Calculations on an O atom (bonded to 2 In, 1 Ga and 1 Zn; 3.94 Å from the defect) at an O vacancy holding one H (charge -1; as H on metal; the missing O was bonded to 2 In and 1 Zn; nearest metals In at 2.0 Å, In at 2.1 Å, Zn at 2.7 Å, Zn at 3.5 Å and In at 3.6 Å) in low-density amorphous InGaZnO4 (5.53 g/cm³) with r²SCAN (remark: such values missed their lab check; a learned potential made the glass; it may ionize in a larger cell; metals trap two of the electrons, and in HSE06 such forms are almost never as stable as charge +1; the sign means little, as η is near 1) yield a ¹⁷O quadrupole coupling C_Q (eQV_zz/h) of 2.69 MHz and an electric field gradient asymmetry parameter of 0.91. With HSE06 on r²SCAN geometries, we obtain for an O atom (bonded to 1 In and 3 Zn; 2.75 Å from the defect) at an O vacancy holding one H (charge +1; as H on metal; the missing O was bonded to 1 In and 3 Zn; nearest metals In at 1.9 Å, Zn at 2.0 Å, Zn at 2.0 Å, Zn at 2.3 Å and Zn at 3.4 Å) in amorphous ternary oxide containing indium and zinc in a mole ratio of 1 to 3 (remark: such values missed their lab check; a learned potential made the glass; includes a lasting rearrangement of the glass) a ¹⁷O quadrupole coupling C_Q (eQV_zz/h) of 4.32 MHz. Calculations on an O atom (of a hydroxyl; neighbours Zn at 1.92 Å (which has 3 O), Zn at 2.04 Å (5 O); H at 0.990 Å; 0.99 Å from the defect) at an O vacancy holding two H (charge +2; as one H on metal and a hydroxyl; the missing O was bonded to 1 In, 1 Ga and 2 Zn; nearest metals Ga at 1.9 Å, Zn at 2.0 Å, Zn at 2.2 Å, In at 3.1 Å and Ga at 3.5 Å) in amorphous In-Ga-Zn oxide (In:Ga:Zn = 1:3:6) with LAK on r²SCAN geometries (remark: such values missed their lab check; a learned potential made the glass; the sign means little, as η is near 1) yield a ¹⁷O quadrupole coupling C_Q (eQV_zz/h) of -4.61 MHz and an electric field gradient asymmetry parameter of 0.77. With r²SCAN, we obtain for an O atom (bonded to 1 Ga and 2 Zn; to 2 Ga and 1 Zn without the defect; 1.61 Å from the defect) at interstitial H (charge -1; as a hydroxyl; nearest metals Ga at 2.4 Å, Zn at 2.5 Å, Zn at 2.5 Å, In at 2.5 Å and Zn at 2.6 Å) in In-Ga-Zn oxide (amorphous, 2:1:3 metal atomic ratio) (remark: such values missed their lab check; a learned potential made the glass; it may ionize in a larger cell; metals trap two of the electrons, and in HSE06 such forms are almost never as stable as charge +1; includes a lasting rearrangement of the glass) a ¹⁷O quadrupole coupling C_Q (eQV_zz/h) of 3.51 MHz and an electric field gradient asymmetry parameter of 0.60. With r²SCAN, we obtain for an O atom (bonded to 2 In and 1 Ga; 3.68 Å from the defect) at an O vacancy holding two H (charge +2; as one H on metal and a hydroxyl; the missing O was bonded to 1 Ga and 3 Zn; nearest metals Zn at 1.8 Å, Zn at 1.9 Å, Zn at 2.1 Å, Ga at 2.4 Å and In at 3.4 Å) in amorphous In-Ga-Zn oxide (In:Ga:Zn = 1:2:1) (remark: such values missed their lab check; a learned potential made the glass) a ¹⁷O quadrupole coupling C_Q (eQV_zz/h) of 5.96 MHz and an electric field gradient asymmetry parameter of 0.56. With r²SCAN with semicore states, we obtain for an O atom (bonded to 2 In and 1 Ga at 1.83 to 2.14 Å) in amorphous In-Ga-Zn oxide (In:Ga:Zn = 4:2:3) (defect-free, quenched sample 4) (remark: such values missed their lab check; a learned potential made the glass) a ¹⁷O quadrupole coupling C_Q (eQV_zz/h) of 4.89 MHz. With LAK on r²SCAN geometries, we obtain for an O atom (bonded to 1 In and 2 Ga; 3.66 Å from the defect) at an O vacancy holding one H (charge -1; as H on metal; the missing O was bonded to 1 In, 1 Ga and 1 Zn; nearest metals In at 2.2 Å, In at 2.6 Å, Ga at 3.3 Å, Zn at 3.6 Å and Ga at 3.8 Å) in In-Ga-Zn oxide (amorphous, 2:1:1 metal atomic ratio) (remark: such values missed their lab check; a learned potential made the glass; it may ionize in a larger cell; metals trap two of the electrons, and in HSE06 such forms are almost never as stable as charge +1; includes a lasting rearrangement of the glass) a ¹⁷O quadrupole coupling C_Q (eQV_zz/h) of 5.10 MHz. Calculations on an O atom (bonded to 2 In, 1 Ga and 1 Zn; 2.98 Å from the defect) at interstitial H (charge -1; as H on metal; nearest metals Zn at 1.6 Å, In at 1.8 Å, In at 3.0 Å, Ga at 3.2 Å and In at 3.2 Å) in amorphous In-Ga-Zn oxide (In:Ga:Zn = 4:1:1) with r²SCAN (remark: such values missed their lab check; a learned potential made the glass; usually not the lowest form at this charge) yield a ¹⁷O quadrupole coupling C_Q (eQV_zz/h) of -2.18 MHz and an electric field gradient asymmetry parameter of 0.18. Calculations on an O atom (bonded to 2 In and 2 Zn at 2.00 to 2.21 Å) in In-Ga-Zn oxide (amorphous, 5:1:6 metal atomic ratio) (defect-free, quenched sample 4) with LAK on r²SCAN geometries (remark: such values missed their lab check; a learned potential made the glass; the sign means little, as η is near 1) yield a ¹⁷O quadrupole coupling C_Q (eQV_zz/h) of -2.15 MHz. Calculations on an O atom (bonded to 1 In and 3 Ga; 3.07 Å from the defect) at interstitial H (charge +1; as a hydroxyl; nearest metals Ga at 2.5 Å, Ga at 2.6 Å, Ga at 2.6 Å, In at 2.8 Å and In at 2.9 Å) in amorphous ternary oxide containing indium and gallium in a mole ratio of 2 to 1 with LAK on r²SCAN geometries (remark: such values missed their lab check; a learned potential made the glass) yield a ¹⁷O quadrupole coupling C_Q (eQV_zz/h) of 2.30 MHz. With LAK on r²SCAN geometries, we obtain for an O atom (bonded to 3 In at 2.06 to 2.18 Å) (the lower in coupling of 2 such) in In-Ga-Zn oxide (amorphous, 10:1:1 metal atomic ratio) (defect-free, quenched sample 1) (remark: such values missed their lab check; a learned potential made the glass) a ¹⁷O quadrupole coupling C_Q (eQV_zz/h) of -3.73 MHz. With HSE06 on r²SCAN geometries, we obtain for an O atom (bonded to 3 Ga; 3.84 Å from the defect) at interstitial H (charge -1; as a hydroxyl; nearest metals In at 2.6 Å, In at 2.8 Å, Ga at 2.9 Å, Ga at 3.0 Å and Ga at 3.4 Å) in amorphous In-Ga oxide (In:Ga = 1:2) (remark: such values missed their lab check; a learned potential made the glass; metals trap two of the electrons, and in HSE06 such forms are almost never as stable as charge +1) a ¹⁷O quadrupole coupling C_Q (eQV_zz/h) of 5.69 MHz.